{"formula": "MgLa2SiO6", "sg": "R-3", "xc": "DFT (PBEsol)", "lowest Γ-point phonon frequency excluding acoustic modes (imaginary reported as negative) [cm^-1]": 38.28, "average ε_∞": 4.704, "direction-averaged n(0)": 2.169, "birefringence (n_e − n_o)": -0.022}
{"formula": "rhombohedral GeInSb", "sg": "R3m", "xc": "DFT (PBEsol)", "theoretical density [g cm⁻³]": 6.572, "avg. NN distance r_NN [Å]": 2.844, "lattice parameter a [Å]": 3.969, "lattice constant c [Å]": 17.18, "⟨d⟩ from the Sb site to its 3 NNs [Å]": 2.758}